First-principles data

When an orthorhombic MgSiN2(100) slab is calculated with r2SCAN+rVV10, the ionization potential (IP) is 5.0 eV. When ordered GeSe0.75S0.25 (P-1) is calculated with r2SCAN+rVV10, the mean atomic volume is 23 A^3/atom. When Ti6PtSb (Pm-3) is calculated with the RPA on formation and cohesion (on r2SCAN's orbitals), the atomisation energy per atom within the random phase approximation (RPA) is 5.00 eV/atom. We ran diffusion Monte Carlo on cohesion (with LDA's fixed nodes) on Cs2NaAl3F12 (R-3m) and found that its E_coh (DMC) is 5.038 eV/atom. When Sc2NbNi9 (P4/mmm) is calculated with r²SCAN (remark: the magnetic order is undecided), the maximum local magnetic moment is 0.12 μ_B, the saturation magnetization is 0.02 T and the modulus of the electron spin polarization P(EF) is 51 %. When Ni3Mo2O8(TeO3) (C2/m) is calculated with r2SCAN+U, the formation enthalpy is -1.6 eV/atom. We ran HSE06 on Ca2OsH6 (Fm-3m) and found that its calculated band gap is 4.0 eV. We ran r²SCAN on Sc3SiN2 (P63/mmc) and found that its ρ is 3.83 g/cm^3, its energy relative to competing phases is 98 meV per atom, its E_coh is 6.03 eV/atom and its Fermi-level density of states is 0.18 per eV per atom. When Ba10Gd3Y2Cu15O35 (Pmmm) is calculated with r²SCAN, the bulk modulus B is 127 GPa. When Mg2GeSiN4 (Pc) is calculated with r2SCAN+rVV10, the bulk modulus B is 176 GPa. We ran r²SCAN on a Ti5Fe3(011) slab (Immm) and found that its electron work function is 4.0 eV. When the (211) surface of TaW3 (Fm-3m) is calculated with r²SCAN, the electron work function is 4.2 eV.